rhombohedral RhO(OH) (space group #160) | optB86b-vdW | formation energy from the elements -0.9 eV per atom
V2Ni3Si (space group R-3m) | r2SCAN | formation energy from the elements -0.4 eV per atom
PbMnO3 (space group Pm-3m) | r2SCAN+rVV10 | formation energy from the elements -1.7 eV per atom
cubic Rb2TeBr6 | r2SCAN | formation energy from the elements -1.2 eV per atom
tetragonal CaBe2GeSi (space group #129) | PBE | formation energy from the elements -0.3 eV per atom
tetragonal PrCo9Si2 (space group #141) | r2SCAN | formation energy from the elements -0.2 eV per atom
trigonal LuAgTe2 (space group #164) | r2SCAN+rVV10 | formation energy from the elements -1.0 eV per atom
orthorhombic ScVRe (space group #63) | r2SCAN | formation energy from the elements -0.2 eV per atom
orthorhombic BaAuF (space group #62) | r2SCAN | formation energy from the elements -2.4 eV per atom
rhombohedral CaLa2Te4 (space group #166) | PBE | formation energy from the elements -1.5 eV per atom
NaNiMnO4 (space group P21/m) | r2SCAN+rVV10 | formation energy from the elements -1.8 eV per atom
tetragonal Rb2CuCl4 (space group #139) | r2SCAN+rVV10 | formation energy from the elements -1.7 eV per atom
tetragonal LiCu2AsSe4 (space group #82) | r2SCAN+rVV10 | formation energy from the elements -0.4 eV per atom
orthorhombic MnC2O5 (space group #43) | PBE | formation energy from the elements -1.3 eV per atom
tetragonal MnTlAs (space group #129) | PBE | formation energy from the elements -0.1 eV per atom
hexagonal LiPrPb6 (space group #194) | r2SCAN | formation energy from the elements -0.3 eV per atom
tetragonal Rb2PdBr4 (space group #123) | PBE | formation energy from the elements -1.2 eV per atom
monoclinic KNa4F5 (space group #12) | r2SCAN+U | formation energy from the elements -2.9 eV per atom
RaHfF6 (space group P3m1) | PBE0 | formation energy from the elements -4.0 eV per atom
rhombohedral AgNbCl6 (space group #148) | r2SCAN+rVV10 | formation energy from the elements -1.4 eV per atom
CuAlBr4 (space group P-42c) | r2SCAN+rVV10 | formation energy from the elements -1.0 eV per atom
hexagonal YMgGe (space group #189) | r2SCAN | formation energy from the elements -0.7 eV per atom
monoclinic Ca2CoFeO6 (space group #14) | r2SCAN+U | formation energy from the elements -2.1 eV per atom
KFeZnP2 (space group Cccm) | r2SCAN | formation energy from the elements -0.5 eV per atom